Calculated properties

Rh deposition on Rh(111) by thermal ALD with sequential exposures to the amidinate Rh(Me-amd)(CO)2 and to N2H4, doses: 10 Pa for 2 s then 100 Pa for 10 s, with 5 s purges, Me-amd: N,N'-dimethylacetamidinate by a mean-field microkinetic model on RPBE//rev-vdW-DF2 (worse than guessing on published processes) (remark: this model missed its lab check; the model has no sink for the precursor's carbon, so any that stays limits growth; no sign that the precursor is stable; near this end, growth that counts as self-limited may still rise with the dose) → high-temperature end of the ALD window for a scan from 50 to 400 °C 375 °C
thermal ALD of Ru on Ru(0001) from Ru(Me-amd)2(CO)2, then O2, then H2, doses: 10 Pa for 2 s then 100 Pa for 10 s then 100 Pa for 10 s, with 5 s purges, Me-amd: N,N'-dimethylacetamidinate by a mean-field microkinetic model on optB88-vdW//rev-vdW-DF2 (worse than guessing on published processes) (remark: this model missed its lab check; the model has no sink for the precursor's carbon, so any that stays limits growth; no sign that the precursor is stable) → high-temperature end of the ALD window for a scan from 50 to 400 °C 400 °C